DFT results

C2H4LiNaO5 (P-1) by r²SCAN+rVV10 -> second-order elastic constant C<sub>24</sub> -4.9 GPa, second-order elastic constant C<sub>25</sub> 3.3 GPa, second-order elastic constant C<sub>26</sub> -4.7 GPa, second-order elastic constant C<sub>34</sub> -7.7 GPa, second-order elastic constant C<sub>35</sub> 3.3 GPa, second-order elastic constant C<sub>36</sub> -1.6 GPa
La4SbAs2 (Cmcm) by r²SCAN+rVV10 -> B/G 2.20, speed of sound (longitudinal) 3.89 km s⁻¹, transverse acoustic velocity 2.07 km s⁻¹, Debye-averaged speed of sound 2.31 km s⁻¹, Debye temp. 216 K, theoretical minimum κ<sub>L</sub> 0.44 W/(m·K)